DFT results

- Al2PAs [P-4m2], on the lattice of Ga2PAs: HSE06@PBE calculated band gap 1.89 eV
- FeCoW2O8 [P2], +3% biaxial strain in the (001) plane, other dimensions held: PBE largest spin moment on one atom 3.718 μB, energy relative to the unstrained cell 16.68 meV/atom, mean in-plane stress, positive in tension 7.902 GPa
- Na₂LiSb₃S₆ [P2/m]: PBE energy of formation -0.59 eV per atom
- SbFeO3 [P4mm]: r2SCAN (remark: doubtful: it includes the strain energy of another functional's geometry) energy of formation -1.44 eV per atom